DFT results

the gas-phase dissociative ionization e⁻ + PO(OH)2 → PO(OH) + OH⁺ + 2 e⁻ by B2GP-PLYP-D3(BJ)//ωB97X-D3(BJ) (remark: not checked against measurements) → 0 K thermochemical threshold energy 15.28 eV
gaseous CuCp(C2Me2)⁻, doublet, anion of: (2-butyne)(cyclopentadienyl)copper by ωB97X-D3(BJ) (remark: the ion is at best metastable) → distance from the Cu centre to the nearest ligand C atom 1.957 Å, max. central atom-ligand distance d(Cu-C) 2.882 Å, C2Me2-Cu-Cp angle 141 degrees
gas-phase reaction Al(CH3O)Cl2 → Al(HCHO)Cl2 + H by a collision-limit estimate on ωB97M-V//PBE0-D3(BJ) with Lindemann falloff (remark: not checked against measurements) → log10 of the upper limit to the rate constant in s⁻¹ at 300 °C in 100 Pa of N2 -18.8
polar orthorhombic Hf0.5Zr0.5O2 (space group 29) with cation-site Y at 6.25% and compensating O vacancies on 1.56% of the O sublattice, in-plane cell vectors of the polar phase's (001) plane scaled by +2% biaxial strain, own orientation of lowest energy, one special quasi-random Hf15Zr15Y2O63 cell by r2SCAN+rVV10 → average QTAIM atomic charge of Y 2.24 e, average QTAIM atomic charge of Hf 2.73 e, average QTAIM atomic charge of Zr 2.69 e, average QTAIM atomic charge of O -1.36 e
amorphous InGaZnO_x (In/Ga/Zn molar ratio 3/1/1), O vacancy (charge +1; the missing O was bonded to 3 In and 1 Zn; nearest metals In at 2.1 Å, In at 2.3 Å, Zn at 2.6 Å, In at 2.7 Å and Zn at 2.9 Å) by LAK on r2SCAN geometries (remark: not checked against measurements; a learned potential made the glass; it may ionize in a larger cell; this form is never the stable one in HSE06) → RMS field spread σB of the whole In, Ga and H EPR hyperfine pattern about its center of gravity 184.1 mT, standard deviation of the full EPR spectrum due to In, Ga and H hyperfine splittings excluding the largest-contributing nucleus 110.8 mT, spin participation ratio (as a fraction of a cell of about 170 atoms) 0.134
polar orthorhombic ZrO2 (space group 29) with cation-site In at 6.25% and compensating O vacancies on 1.56% of the O sublattice, stress-free, one Zr30In2O63 SQS, monodomain, 1 = long axis, 3 = polarization direction with fluorite as the nonpolar reference by PBEsol (remark: not checked against measurements) → elastic stiffness C11 348 GPa, elastic stiffness C22 365 GPa, elastic stiffness C33 365 GPa, elastic stiffness C23 127 GPa, elastic stiffness C13 113 GPa, elastic stiffness C12 143 GPa
gaseous ReBr by ωB97M-V//PBE0-D3(BJ) (remark: a ground state's spin is unsure) → energy of the septet relative to the quintet 4.1 kJ/mol
the gas-phase dissociation i-C3F7I⁺ → i-C3F7⁺ + I, parent molecule: heptafluoro-2-iodopropane by ωB97M-V//ωB97X-D3(BJ) (remark: not checked against measurements) → energy of dissociation at 0 K 1.82 eV
an extra Si atom in amorphous WSi2, relaxed from the largest voids, mean over sites by PBEsol on r2SCAN geometries (remark: not checked against measurements; a learned potential made the glass) → dissolution energy relative to bulk Si 0.08 eV
gaseous OsH, name: osmium monohydride by B2GP-PLYP-D3(BJ)//ωB97X-D3(BJ) (remark: not checked against measurements) → ionization energy without geometry relaxation 8.23 eV, adiabatic IE 8.24 eV
the reaction CH3CH2I* → CH2CH2I* + H* on Mo(110) precovered with 2.7 CH2CHCH2 per nm², 1.12 nm² cell by harmonic transition-state theory on optB88-vdW//rev-vdW-DF2 (remark: the same calculation in rev-vdW-DF2 missed its lab check on clean surfaces' barriers; the barrier may be too high, as the path starts above the reactants' lowest state; the saddle is mainly another motion than the bond's breaking; further bonds break past the saddle) → log10(kf/s⁻¹) at 200 °C 9.5, log10(kf/s⁻¹) at 300 °C 10.0, log10(kf/s⁻¹) at 400 °C 10.4, 300 °C reverse rate constant per site at unit coverages, log10(k/s⁻¹) 10.8
the reaction CH2CHC* → CHCHC* + H* on N/Ti-terminated TiN(100) by rev-vdW-DF2 → r(C···H) of the scissile bond in the transition structure 1.54 Å, imaginary frequency of the transition state (magnitude, rigid slab) 1178 cm^-1, net atomic Bader charges summed over the adsorbate in the transition state -0.44 e, ΔZPE‡ (forward) -0.12 eV
cubic Pd-Al compound PdAl2 (Fm-3m, No. 225), structure optimized with r2SCAN by HSE06 → areal ballistic conductance for transport normal to the (001) plane 0.969 ×10¹⁵ S/m², areal ballistic conductance for transport normal to the (110) plane 0.930 ×10¹⁵ S/m², areal ballistic conductance for transport normal to the (111) plane 0.983 ×10¹⁵ S/m²
bare Pnma-NiSi(010) (shortest cell edge along b), O atom (in C5CrO5; bonded to C; one of 4 alike) of reacted Cr(CO)6 (split into C5CrO5 (on Ni and Si) and CO (on Ni)), θ = 0.89 nm⁻² by r2SCAN ΔSCF on r2SCAN+rVV10 geometries (remark: not checked against measurements; the thin slab distorts; the surface is metastable, as it has a lower form; other products may be lower) → O 1s XPS chemical shift referenced to O bonded to C in the free Cr(CO)6 molecule after addition of the adsorbate-free surface's work function -2.67 eV, initial-state term of ΔEB(O 1s) relative to O attached to C in Cr(CO)6 gas, after adding the work function Φ of the adsorbate-free surface -0.42 eV, O 1s final-state shift (screening part only) vs. C-bonded O in Cr(CO)6(g), after adding the adsorbate-free surface work function -2.25 eV
otherwise H-covered Si(111), reaction SiH3Cl(g) → SiH2Cl* + H* (dissociative adsorption) at two neighbouring top atoms (bare Si and bare Si), 1.15 nm² cell by transition-state theory on rev-vdW-DF2//r2SCAN+rVV10 (remark: r2SCAN+rVV10 missed its lab check on barriers) → lg(r/s⁻¹) per free surface site, gas → TS, 1 Torr, 600 °C 4.5, lg(r/s⁻¹) per free surface site, gas → TS, 1 Torr, 800 °C 4.3, lg(r/s⁻¹) per free surface site, gas → TS, 1 Torr, 1000 °C 4.1
encounter complex for gas-phase conversion of SiHCl3 and AlCl3 into SiCl4 and AlHCl2 by ligand exchange, spin singlet by PW6B95-D3(BJ)//ωB97X-D3(BJ) (remark: not checked against measurements) → enthalpy relative to the separated reactants at 298 K -38.9 kJ mol⁻¹
o-HfO2 (Pca21, No. 29), V(O)-N(O) associate, most favourable atomic arrangement for each defect charge by HSE06 (remark: its two charges lie on unlike sites or axes; not checked against measurements) → acceptor ionization energy (0/−) 4.15 eV, linear pressure coefficient of ε(0/-1) − E_VBM 0 meV/GPa, d[EC − ε(0/-1)]/dP 9 meV/GPa
interstitial O at the Si-terminated CoSi2(111)/Ta-terminated WC-type TaN(0001) coincidence interface, interfacial solute density of one atom per 0.86 nm², 7:12 surface cells in coincidence at 10.9°, TaN side strained by -2.2% and -2.2% by r²SCAN (remark: not checked against measurements; an idealized interface, with no sites tried inside the TaN; the conductor would break within itself first) → free-surface segregation energy from an interstitial site in bulk CoSi2 (negative if bound), solute on the CoSi2 fracture surface -1.56 eV
monoclinic ZrO2, Os(Zr), net magnetization 2 μB (q = 0), 1 μB (q = -1) by HISS (remark: such barriers missed their lab check, and real ones can be far lower) → Eb,n (classical, CC diagram, q = 0 before capture) 0.36 eV, ΔEb for e⁻ capture (Marcus), initial charge state 0 0.33 eV
B-substituted wurtzite Ga0.75Sc0.25N (16.7% cation-site substitution), no applied stress, one SQS realization with cell contents Ga28Sc12B8N48 by r2SCAN+rVV10 → volume per cation 22.00 Å^3, lattice parameter ratio c/a 1.586, mean wurtzite internal parameter u 0.3885
the reaction SiH* → H* + Si* on Rh(211) precovered with 20.6 Si per nm², 1.07 nm² cell by r2SCAN+rVV10//rev-vdW-DF2 (remark: not checked against measurements; the surface itself rearranges; the layer rearranges into a lower form than its reference; an adsorbed state may be short-lived; the layer has a lower arrangement that the search missed; the slab's lower magnetic state isn't used) → surface reaction energy ΔE, each adsorbate in its own cell 0.16 eV
ferroelectric Pca2_1 Hf0.5Zr0.5O2(001) film sandwiched between Mo(110) electrodes under short-circuit conditions, 8 cation planes thick, ordered alloy, bcc Mo strained to fit the film, abrupt single-domain model, polarization counted from cubic fluorite, polarized from bottom to top, with one O vacancy between cation planes 1 and 2 from the bottom, on a site that is fourfold in the bulk, one per 79 Å², neutral cell, planes counted from the interface that the polarization points away from by r2SCAN+rVV10 (remark: not checked against measurements; the defect is spread over several sites) → ΔE_band relative to EF at cation plane no. 7 (defective − defect-free) -0.04 eV, ΔE_band relative to EF at cation plane no. 8 (defective − defect-free) 0.00 eV
decomposition of chemisorbed or physisorbed AlFI2 to surface-bound AlFI and I on Al/Ni-terminated NiAl(110) by r2SCAN+rVV10//rev-vdW-DF2 (remark: this method puts whole depositions too far uphill; a bond is so stretched that an adsorbate may be little more than its pieces) → surface reaction energy ΔE, each adsorbate in its own cell -0.07 eV
amorphous Si3N4 surface with 4.3 NH2 nm⁻² and 4.3 NH nm⁻², Si2H6 adsorbed, slab cell with a surface area of 1.16 nm² by transition-state theory on rev-vdW-DF2//r2SCAN+rVV10 (remark: not checked against measurements; one patch of a glass that a learned potential made; the slab has a lower form) → Arrhenius E_des for intact molecular desorption at 250 °C 0.34 eV, log10 k_des (k_des in s⁻¹) for desorption of the intact molecule at 150 °C 11.8, log10 k_des (k_des in s⁻¹) for desorption of the intact molecule at 250 °C 12.6, log10 k_des (k_des in s⁻¹) for desorption of the intact molecule at 350 °C 13.1